Calculated properties

ZrCuSn in P-6m2, no. 187
functional: GGA-PBEsol
resistivity times mean free path, ρλ (mean over directions): 39.77 10⁻¹⁶ Ω m²
resistivity times mean free path, ρλ (in the basal plane): 44.56 10⁻¹⁶ Ω m²
resistivity times mean free path, ρλ (along c): 32.74 10⁻¹⁶ Ω m²
energy relative to the P63mc structure: 38.22 meV/atom
Poisson's ratio (Hill average): 0.266
longitudinal speed of sound in a polycrystal: 5.049 km/s

Ag$_{2}$SiS$_{3}$ in Cc, no. 9
functional: PBEsol+D3
mean electron mass: 0.19 electron masses

Sn$_{4}$SSe$_{2}$Te in P2/m, no. 10
functional: GGA-PBEsol
volume: 26.8 Å³ per atom

Zr$_{3}$S$_{3}$Se$_{2}$Te in Cm, no. 8, under biaxial strain of -1.5% in the (001) plane
functional: r²SCAN+D3(BJ)-ATM
density of states within about 0.2 eV of the Fermi level: 0.083 states/eV per atom
energy relative to the unstrained cell: 5.239 meV/atom
mean in-plane stress, positive in tension: -2.081 GPa

Au4Pd3 in I4/mmm, on the lattice of Au4Cu3
functional: EAM (force field)
remark: doubtful: it relaxed to a cell whose proportions differ from the given one's by over 8%; without LO-TO splitting
top optical phonon: 208 cm⁻¹

PtB in C2/m
functional: DFT-LDA
density of states within about 0.4 eV of the Fermi level: 0.259 states/eV per atom

TaNbVN$_{3}$ in Cm, no. 8
functional: r²SCAN
lattice constant a: 7.502 Å
lattice constant b: 2.896 Å
lattice constant c: 5.721 Å
density: 10.03 g/cm³
mean distance to the nearest neighbour: 2.144 Å
β of the conventional cell: 102.3 °

AgBa2TlI6 in R3
functional: GGA-PBEsol
lowest optical phonon at the zone centre (negative if imaginary): 26.77 cm⁻¹
mean electronic relative permittivity: 4.567
long-wavelength refractive index (mean over directions): 2.137
birefringence (extraordinary less ordinary index): 0.002

Na$_{4}$AgI$_{5}$ in Immm, no. 71
functional: DFT-LDA
calculated band gap: 2.04 eV

K3ZnF6 in P-1
functional: GGA-PBEsol
remark: doubtful: a missing or small moment may come from starting with too little spin, or none
density of states within about 0.2 eV of the Fermi level: 1.010 states/eV per atom

La$_{2}$CuZn in R3m, no. 160
functional: optPBE-vdW
calculated band gap: 0.00 eV

Cd$_{2}$Ge$_{2}$AsP$_{3}$ in C2, no. 5
functional: HSE
calculated smallest direct gap: 1.355 eV

Al1 Li1 O8 Se2 in C2/m
functional: DD-r²SCANH
calculated smallest direct gap: 7.453 eV

Ca$_{2}$BiNbO$_{6}$ in C2/m, no. 12
functional: DFT-LDA
energy of formation: -2.86 eV per atom

MgCdS$_{2}$ in R3m, no. 160
functional: PET-OMAD-S (machine-learned potential)
volume: 23.6 Å³ per atom

La$_{3}$AuS$_{6}$ in P-1, no. 2, (001)-plane biaxial strain: -3.6%, cell clamped out of plane
functional: GGA-PBEsol
calculated smallest direct gap: 1.154 eV

CdZn$_{5}$S$_{5}$Se in P3m1, no. 156
functional: r²SCAN
hole mass (harmonic mean over directions): 0.471 m_e

La$_{2}$Hf$_{2}$O$_{5}$Se$_{2}$ in I4/mmm, no. 139
functional: r²SCAN
mean electron mass: 0.61 electron masses

Ti$_{6}$PdSb in Pm-3, no. 200
functional: r²SCAN
remark: doubtful
electron-phonon coupling constant λ: 0.393
electrons' mean free path at 300 K: 3.038 nm

Pd$_{2}$AuAl$_{3}$ in P4/mmm, no. 123
functional: GGA-PBEsol
bulk modulus: 161 GPa

ZrNi$_{2}$P$_{2}$ in P-3m1, no. 164
functional: PBEsol+DMFT
largest lasting moment of a d shell in the paramagnet: 0.084 μB
largest instantaneous moment of a d shell: 1.003 μB
mass enhancement of the quasiparticles: 1.212

Ti$_{2}$PtNiGe$_{2}$ in R3m, no. 160, +1% [0001] uniaxial strain
functional: DD-r²SCANH
calculated band gap: 1.06 eV

NbRhAl$_{2}$ in P4/mmm, no. 123
functional: MACE-MPA-0 (machine-learned potential)
shear modulus (Hill average): 84.47 GPa
Young's modulus (Hill average): 218.7 GPa
elastic constant C11: 261.7 GPa
elastic constant C12: 106.7 GPa
elastic constant C13: 146.3 GPa
elastic constant C33: 282.9 GPa

Ga$_{2}$GeO$_{5}$ in Cmcm, no. 63
functional: r²SCAN
calculated smallest direct gap: 3.633 eV